First-principles data

tetragonal cesium manganese fluoride (Cs2MnF5) (space group P4/mmm, tetragonal), Zn-for-Mn substitution (Zn_Mn), 1 in every 4 substituted / r2SCAN+rVV10 (remark: not the ground state) / substitutional energy 1.89 eV